Computed values

Formula; System; Method; Remark; Result
H-covered diamond(111); reaction NH2(g) + H* → NH3(g) (abstraction by a radical) at a surface C atom, 0.88 nm² cell; transition-state theory on r²SCAN+rVV10; this method missed its lab check on barriers; "log10 of the rate of crossing the barrier in s⁻¹ (from the gas at 1 Torr, per free site, 700 °C) 4.2; log10 of the rate of crossing the barrier in s⁻¹ (from the gas at 1 Torr, per free site, 900 °C) 4.2; log10 of the rate of crossing the barrier in s⁻¹ (from the gas at 1 Torr, per free site, 1100 °C) 4.3"
F/SiO2(0001) (α-quartz, F coverage 9.7 nm⁻²); etch step (*O)2SiF2 + H(g) → (*O)SiHF2 + *O• (H• breaking the Si-O back bond, from the Si side), computational cell spanning 1.44 nm² in the surface plane; transition-state theory on HSE06-D3(BJ)//r²SCAN+rVV10 with a ωB97M-V cluster correction; "r2SCAN+rVV10 missed its lab check on barriers; a lower path may exist; semilocal DFT tends to lower or remove radicals' barriers"; "log10 of the rate of crossing the barrier in s⁻¹ (from the gas at 1 Torr, per free site, 25 °C) -39.9; log10 of the rate of crossing the barrier in s⁻¹ (from the gas at 1 Torr, per free site, 250 °C) -20.4; log10 of the rate of crossing the barrier in s⁻¹ (from the gas at 1 Torr, per free site, 600 °C) -10.1"
clean (111) surface of germanium in its 2×2 adatom reconstruction; "reaction SiH2Br2(g) → SiH2Br* + Br* (dissociative adsorption; SiH2Br goes to the Ge rest atom and Br to the Ge adatom) at an adatom and the nearest rest atom (bare Ge and bare Ge), cell cross-section 1.66 nm² parallel to the surface"; transition-state theory on r²SCAN+rVV10; this method missed its lab check on barriers; "log10 of the rate of crossing the barrier in s⁻¹ (from the gas at 1 Torr, per free site, 300 °C) 1.5; log10 of the rate of crossing the barrier in s⁻¹ (from the gas at 1 Torr, per free site, 400 °C) 1.4; log10 of the rate of crossing the barrier in s⁻¹ (from the gas at 1 Torr, per free site, 500 °C) 1.3; log10 of the rate constant of crossing the barrier in s⁻¹ (from the adsorbed state, 300 °C) 9.6; log10 of the rate constant of crossing the barrier in s⁻¹ (from the adsorbed state, 400 °C) 9.9; log10 of the rate constant of crossing the barrier in s⁻¹ (from the adsorbed state, 500 °C) 10.2"
amorphous HfF4; ligand transfer F* + Zn(CH3)2 → CH3* + ZnF(CH3), which hands CH3 to a top Hf atom (originally bonded to 6 F), 1.39 nm² cell; transition-state theory on HSE06-D3(BJ)//r²SCAN+rVV10; "r2SCAN+rVV10 missed its lab check on barriers; one site of one small amorphous model; the products lie above the transition state"; "log10 of the rate of crossing the barrier in s⁻¹ (from the gas at 1 Torr, per free site, 250 °C) 4.2; log10 of the rate of crossing the barrier in s⁻¹ (from the gas at 1 Torr, per free site, 350 °C) 3.6; log10 of the rate constant of crossing the barrier in s⁻¹ (from the start of the path, 150 °C) 11.4; log10 of the rate constant of crossing the barrier in s⁻¹ (from the start of the path, 250 °C) 11.5; log10 of the rate constant of crossing the barrier in s⁻¹ (from the start of the path, 350 °C) 11.7"